At the r2SCAN level, tetragonal BaSiP2 (I-42d) shows a theoretical smallest valence-to-conduction band separation at the same k-point of 1.12 eV. At the the study of adsorption in the RPA (on RPBE's orbitals and structures) level, cubic Mg3Pd4Sb(110) surface (Im-3m) (sites: 2) shows a random-phase approximation (RPA) energy of atop-bound H minus that at its lowest-energy alternative site of -0.01 eV and a RPA energy of atop CO relative to its most stable non-atop site of -0.26 eV. According to r2SCAN, orthorhombic CeNiIn2 (Cmcm) has a heat of formation of -0.5 eV/atom. At the r2SCAN level, tetragonal Pd4AgHg3 (P4/mmm) shows a cell volume per atom of 17 Å3/atom. At the HSE06 level, orthorhombic LiAg24Sr7F48 (Cmm2) (remark: the magnetic order is undecided) shows a magnetization M of 0.0 μB per atom. At the r2SCAN level, the (001) surface of Cs2Y2OF6 (Immm) shows a VBM depth below vacuum (semi-local functional) of 5.21 eV and a χ (semilocal DFT) of 0.29 eV. According to r2SCAN, orthorhombic Ti3B4(001) surface (Immm) has an E_surf of 2.3 J m-2. According to r2SCAN, tetragonal ordered BeTe0.75Se0.25 (I-42m) has a magnetization M of 0.0 μB per atom. According to r²SCAN+rVV10, orthorhombic Ir2GaAs (Pmn21) has a cell volume per atom of 15 Å3/atom. At the r2SCAN level, monoclinic MnNi2 (C2/m) shows a shear elastic modulus of 96 GPa and a modulus of elasticity of 243 GPa. At the r²SCAN+rVV10 level, tetragonal Ta6RhSe2 (I4/mmm) shows a heat of formation of -0.4 eV/atom. At the r²SCAN+rVV10 level, cubic Nd3AsSe3 (P213) (remark: 4f moments left out) shows a magnetization M of 0.0 μB per atom.